First-principles data

We ran r2SCAN+rVV10 on the reaction RuCp2 → C10H9Ru* + H* (by C-H scission, with the H going to the surface's N; RuCp2 = bis(cyclopentadienyl)ruthenium) at a full inhibitor layer of acetic acid (bound by AcOH → C2H3O2* + ½ H2; 5.6 per nm²), less one molecule per cell, on clean TiN(100) (1.78 nm² supercell) and found that its Bader charge on the reacting Ti atom in the transition state is 1.92 e, its Bader charge on the reacting N atom in the transition state is -1.71 e, its Bader charge on the reacting C atom in the transition state is -0.47 e and its Bader charge on the reacting H atom in the transition state is 0.37 e.